DFT results

magnesite (magnesium carbonate) by r2SCAN meta-GGA → ⟨q_Bader⟩(Mg) 1.78 e, ⟨q_Bader⟩(C) 2.39 e, ⟨q_Bader⟩(O) -1.39 e
Sr2Ag5Zn12 (R-3m) by r2SCAN meta-GGA → worst-axis ρ0λ 16.7 ×10⁻¹⁶ Ω m²
La3RhSn (Pnma) by r2SCAN meta-GGA → N(EF) including spin-orbit coupling 0.74 per eV per atom
CaYPuO6 (P-31c) by r2SCAN+U → net magnetization 0.1 Bohr magnetons per atom
RuHBr4 (C2/c), 99Ru nuclear gamma resonance (NGR) spectrum by r2SCAN+rVV10 → Ru isomer shift relative to Ru metal -0.66 mm/s, quadrupolar coupling constant at the Ru nucleus -1.34 mm/s, EFG tensor eigenvalue Vzz for Ru -17.3 ×10²¹ V/m², EFG asymmetry (Ru) 0.04
Li4Ni3SnO8 (C2/m) by r2SCAN+U → V/N 9 Å³/atom
Ba3SiSe5 (Pnma) by HSE06 hybrid DFT → calculated energy band gap 3.1 eV; vs lab value: band gap = 2.58 eV (orthorhombic)
NiFeSi2O6 (C2/c) by r2SCAN+U → K0 110 GPa
half-Heusler MgCuBi by r2SCAN meta-GGA → position of the reflectivity dip 620 nm, reflectance at the dip minimum 44 %
Sc6Zn2CN (Fm-3m) by r2SCAN meta-GGA → unscreened Drude plasma energy 1.78 eV, lowest plasmon energy 13.71 eV, solar absorptance of an opaque sample 56 %, visible light transmission (VLT) through a 10 nm film 21 %, avg. Im ε_inter for λ from 800 to 2500 nm 14
CrSbS3 (Pnma) by r2SCAN+rVV10 → EFG tensor eigenvalue Vzz for Cr 1.24 ×10²¹ V/m², EFG asymmetry (Cr) 0.98, magnitude of the Cr quadrupole coupling constant 4.50 MHz, highest-frequency Cr NQR line 2.58 MHz, EFG tensor eigenvalue Vzz for Sb -20.5 ×10²¹ V/m², EFG asymmetry (Sb) 0.13
Tl3LaY2Te6 (C2/m) by r2SCAN+rVV10 → average electron effective mass 0.72 m0